HISS run on regular O site near the interface between amorphous InGaZnO4 and amorphous Al2O3 on top of it, 2.4 Å into the amorphous InGaZnO4 from interface 1, total charge +1, reaction: O-H → H on another O, sought towards the channel's middle (remark: one path at one site in one model; may include a change elsewhere in the stack; not checked against measurements) finished: E_a,fwd = 0.26 eV
HISS run on regular Si-Si bond site in the near-interface region of SiO2 on (001)-oriented Si0.75Ge0.25 pseudomorphically strained to Si, 1.6 Å into the Si0.75Ge0.25 from interface 1, total charge 0, reaction: Si-Si + NH3 → Si-NH2 + H-Si (remark: one path at one site in one model; the bonds that change differ from those named; the start differs between HSE06 and r2SCAN; not checked against measurements) finished: E_a,fwd = 2.77 eV, reaction energy, ΔE = 0.87 eV